Calculated properties

Rh$_3$W (space group P6$_3$/mmc, hexagonal), -2% biaxial strain in the (0001) plane; DFT-PBE; calculated band gap: 0.00 eV
NbTa$_4$N$_5$ (space group Amm2, orthorhombic), -1% biaxial strain in the (001) plane; DFT-PBE; density of states within about 0.2 eV of the Fermi level: 0.040 states/eV per atom; energy relative to the unstrained cell: 5.443 meV/atom; mean in-plane stress, positive in tension: -7.907 GPa
Tm2Co3Ga9 (space group Cmcm); DFT-PBE; formation energy: -0.47 eV/atom
V$_3$GeTe$_5$Se (space group Fmm2, orthorhombic); DFT-PBE; lattice constant a: 13.29 Å; lattice constant b: 13.36 Å; lattice constant c: 9.428 Å; density: 7.476 g/cm³; mean distance to the nearest neighbour: 2.723 Å; shortest distance from Ge to its first shell of neighbours: 2.758 Å
Co4Ni3Cu (space group Pmmm), +1.5% uniaxial strain along [010]; EAM (force field); volume: 11.2 Å³/atom
Y2AlAs3 (space group P-6m2); PET-MAD-S 1.6 (machine-learned potential); elastic constant C11: 138.0 GPa; elastic constant C12: 41.96 GPa; elastic constant C13: 36.64 GPa; elastic constant C33: 184.1 GPa; elastic constant C44: -171.0 GPa
TiGeSi (space group F222, orthorhombic); DFT-PBE; longest distance from Ti to its first shell of neighbours: 2.841 Å
alpha-tin monoselenide; PET-OMat-S (machine-learned potential) (remark: doubtful: it includes the strain energy of another functional's geometry); formation energy: -0.44 eV/atom; vs measured: formation enthalpy = -0.471 eV/atom (298 K, hot-zone calorimetry)